First-principles data

SiO$_2$(101) (α-cristobalite, single SiOH: 4.9 nm⁻²), N atom (in C8H22HfN3; bonded to 2 C and Hf; one of 2 alike) of the adsorbed product of the step O-Hf(NEt2)3* + NH3 → O-Hf(NH2)(NEt2)2* + HNEt2 (earlier: Hf(NEt2)4 binds at O-H and loses NEt2 as HNEt2), adsorbed at an areal density of 0.61/nm²; PBEsol ΔSCF on r²SCAN+rVV10 geometries (remark: not checked against measurements; the product may have lower forms); core-level N 1s binding-energy shift (relative to N bonded to 2 C and Hf in gaseous Hf(NEt2)4): 0.24 eV
hydroxylated monoclinic HfO$_2$(-111) surface (2.3 terminal OH/nm², 2.3 bridging OH/nm²), N atom (in C6H16HfN2; bonded to 2 C and Hf, and to Hf of the surface) of the adsorbed product of the step O-H* + O-Hf(NEtMe)3* → (O)2Hf(NEtMe)2* + HNEtMe (earlier: Hf(NEtMe)4 binds at O-H and loses NEtMe as HNEtMe), adsorbed at an areal density of 0.76/nm²; PBEsol ΔSCF on r²SCAN+rVV10 geometries (remark: not checked against measurements; the product may have lower forms); N 1s core-electron binding energy (CEBE) relative to that of N with 2 C and one Hf as bonded neighbors in the free TEMAH molecule: -0.26 eV